DFT results

Compound	Space group	System	Functional	Remark	Result
Si(CH3)2(N(C(CH3)(NCH3))(CH3))(ads) on copper (111)	-	-	rev-vdW-DF2	this method missed its lab check	formation energy (against CH4(g), NH3(g), SiH4(g) and H2(g)) 3.40 eV
the intermediate in the aqueous cleavage of the Si-O bond of Si(CH3)(OH)2-OSiH3 (a cluster model of a low-k organosilicate) by water	-	3 further explicit waters, in pure water, associative path; at this point: adduct	ωB97M-V/SMD//B3LYP-D4	-	Si-O Wiberg bond order (bond to the leaving group) 0.53; intrinsic atomic orbital charge on the central Si 1.76 e; intrinsic atomic orbital charge on the leaving O -1.05 e
TaSi2	P6222	Pt on Ta's site at the stacking fault on (0001), with a shift of 1/6[2-1-10]	r2SCAN	not checked against measurements	segregation energy (on the site nearest the fault plane, negative if bound) 0.187 eV; segregation energy (on the lowest site near the fault, negative if bound) -0.490 eV; change in the fault energy per 1% of sites (estimated for a dilute random solution) -4.1 mJ/m²
gaseous Zr(NCO)4	-	name: tetrakis(isocyanato)zirconium	ωB97M-V without VV10//ωB97X-D3(BJ)	not checked against measurements	mean static electronic polarizability 20.5 Å³